Simulation summary

| Formula | Case | Functional | net Bader charge on Hf in the ground state [e] | Change in Hf Bader charge relative to the perfect crystal [e] |
|---|---|---|---|---|
| monoclinic hafnium oxide | complex of a C atom occupying an O lattice site and a S atom occupying an O lattice site (C(O)–S(O)), charge 0, on the O site with 3 Hf at 2.04 to 2.14 Å and the O site with 4 Hf at 2.14 to 2.25 Å, atom: Hf with 5 O at 2.05 to 2.33 Å, 1 C at 2.18 Å and 1 S at 2.55 Å, 2.2 Å from the defect | r2SCAN | 2.48 | -0.17 |